We ran r2SCAN meta-GGA on tetragonal silica [#136] (rutile-type, pulled along [110] with all other stress components at zero) (remark: past the first instability in r2SCAN) and found that its length of the most stretched Si–O bond at 20% tensile strain is 2.375 Å.